First-principles data

formula & symmetry & method & density of states N(E) averaged over approximately E$_{F}$ ± 0.4 eV [states/eV per atom] \\
\hline
HfScN & P3m1, no. 156 & r2SCAN-L & 0.701 \\
NbTiSi$_{4}$ & C2/m, no. 12 & LDA & 0.422 \\